DFT results

Calculations on ZrTi2V2N5 (I4/mmm) with TM yield a density of states within about 0.2 eV of the Fermi energy of 0.566 states/eV per atom.
Experimentally, In4Sn3O12 (R-3) has an optical gap of 3.5 eV (rough estimate from transmission spectrum, degenerate n-type sputtered film, optical transmission). With r2SCAN+D3(BJ), we obtain for In4Sn3O12 (#1) a calculated max. energy gap near E_F of 1.847 eV and a calculated energy gap between occupied and unoccupied states of 1.847 eV.